DFT results

Within transition-state theory on ωB97M-V//r2SCAN+rVV10, the reaction [C4H9O3P]H* + Hf(MeCp)2Me(OMe) → [C4H9O3P]Hf(MeCp)2(OMe)* + CH4 (Hf(MeCp)2Me(OMe) = methoxo(methyl)bis(methylcyclopentadienyl)hafnium) at a full inhibitor layer of butylphosphonic acid (bound by BuPO3H2 + OH* → PC4H10O3* + H2O; 3.4 per nm²), less one molecule per cell, on amorphous SiO<sub>2</sub> surface with an OH density of 4.1 nm⁻² (1.45 nm² surface unit cell, gas-phase pressure of 10 Pa) (remark: not checked against measurements; from a constrained structure, not a true saddle; one patch of a glass that a learned potential made; the slab has a lower form; the true top may be higher; with estimated vibrations) is found to have a log10(r<sub>net</sub> / s⁻¹) per site at 150 °C, competing reactions neglected of 1.4, a log10(r<sub>net</sub> / s⁻¹) per site at 250 °C, competing reactions neglected of 0.4 and a log10(r<sub>net</sub> / s⁻¹) per site at 350 °C, competing reactions neglected of -0.2.